Computed values

r2SCAN+rVV10 gives SO2 (space group Aea2) a bulk modulus B_0 of 12 GPa.

DFT (r2SCAN) predicts that Cd₂GeP₄Si (space group I4̄) has a formation energy per atom of -0.23 eV per atom.

DFT (r2SCAN) predicts that Mn3Al6C2 (space group I4/mmm) (remark: the magnetic order is undecided) has a largest local moment of 3.10 μB, a μ_0M of 0.00 T, an absolute value of the spin polarization at E_F of 0.00 % and an energy change from FM to the most stable non-FM ordering of -46 meV per magnetic atom.

a model fitted to full electron-phonon transport (PBEsol, on bands fitted to HSE06's, with spin-orbit coupling) predicts that CuBS2 (space group I-42d) (carriers: electrons) has a maximum n-type power factor (direction-averaged, from a model fitted to full matrix elements) of 26 μW/(cm K²).

DFT (r2SCAN) gives AuBa₆Ir (space group R3) a ρ_calc of 4.75 g cm⁻³, an energy relative to the most stable decomposition products of -18 meV per atom, an atomisation energy per atom of 3.21 eV per atom and a DOS at E_F of 0.45 per eV per atom.

r2SCAN+rVV10 predicts that BaDyAgTe3 (space group Cmcm) has a modulus of rigidity (G) of 21 GPa and a Young's modulus E of 54 GPa.

G₀W₀@r2SCAN gives Na₂Nb₃O₉Sn (space group P3c1) (start: r²SCAN) a Z(E_F) from r2SCAN-based G0W0 of 0.60, a band narrowing at E_F from r2SCAN to G0W0 of 3 % and a r2SCAN+G0W0 occupied QP bandwidth of 0.41 eV.

r2SCAN+U predicts that Bi₄Cr₃O₁₂Rh (space group R3) has a net magnetization of 0.15 μ_B/atom.

DFT (r2SCAN) predicts that CaFeH3 (space group Pm-3m) has a modulus of rigidity (G) of 73 GPa and a Young's modulus E of 177 GPa.

Boltzmann equation in PET-MAD, on a structure that the potential relaxed and DFT didn't predicts that ScSbO4 (space group Cmmm) (temperature: 300) has a ratio of coherences' conductivity κ_C to total lattice thermal conductivity at 300 K (Boltzmann equation, machine-learned force field) of 1.00 %, a 4-phonon scattering normalised by total scattering for heat-transporting modes at 300 K (phonon Boltzmann equation, MLFF) of 4.0 %, a Λ at κ_cum/κ_L = 0.5 (MLP-based phonon BTE, 300 K) of 56.2 nm, a κ_L along a at 300 K (MLIP, BTE) of 18.43 W/m-K, a κ_L along b at 300 K (BTE, MLIP) of 29.65 W/m-K and a lattice thermal conductivity κ_L in the c direction at 300 K from the phonon BTE with a machine learning interatomic potential of 49.19 W/m-K.

r2SCAN+rVV10 gives IK₃O₂ (space group P4/mmm) a ρ_calc of 2.86 g cm⁻³, an energy relative to the most stable decomposition products of 81 meV per atom and an atomisation energy per atom of 3.03 eV per atom.

strained cells' stresses (r2SCAN+rVV10) predicts that IrRhS₃ (space group R3̄) (temperature: 600, bands: hse06, carriers: electrons, doping: 19) has a longitudinal elastic stiffness given to AMSET of 290 GPa.

r2SCAN+rVV10 gives a (112̄0) slab of B₂S₄W (space group R3m) a γ_surf of 1.74 J m⁻².

hybrid DFT (HSE06) predicts that CaCuNbO₆Ti (space group R3) has a total (electronic + ionic) dielectric constant of 42.9.

DFT (r2SCAN) predicts that Ge₃V₅ (space group P6₃/mcm) has a net magnetization of 0.20 μ_B/atom.

rev-vdW-DF2 predicts that TlBaPbBiAsF5 (space group P3m1) has a ρ_calc of 6.76 g cm⁻³ and an energy relative to the most stable decomposition products of 64 meV per atom.

DFT (r2SCAN) predicts that a (101̄1) slab of CsO₈Ta₃ (space group R3̄c) (remark: may be polar) has a γ_surf of 0.82 J m⁻².

DFT (r2SCAN) predicts that Ba₃IrN₃ (space group P6₃/m) has a ρ_calc of 6.72 g cm⁻³, an energy relative to the most stable decomposition products of 52 meV per atom, an atomisation energy per atom of 4.56 eV per atom and a DOS at E_F of 0.30 per eV per atom.

r2SCAN+U predicts that NaNi₃O₆ (space group C2/m) has a bulk modulus B_0 of 72 GPa.

DFT (r2SCAN) predicts that Bi₇Sc₈Se (space group Fm3̄m) has a formation energy per atom of -0.95 eV per atom.

r2SCAN, from the optical spectrum predicts that CaNa₄Pd (space group Cmcm) has an intraband plasma frequency of 4.19 eV.

DFT (r2SCAN) predicts that Ag₂Li₃NaSb₂ (space group P4̄m2) has an atomic volume of 19.1 Å^3/atom.

DFT (r2SCAN) gives Na6Cu3ZrTi2O12 (space group C2/m) a modulus of rigidity (G) of 64 GPa and a Young's modulus E of 160 GPa.

r2SCAN, from the optical spectrum gives Hf₆Li₂MgN₁₂Zr₃ (space group P3̄m1) an intraband plasma frequency of 5.21 eV.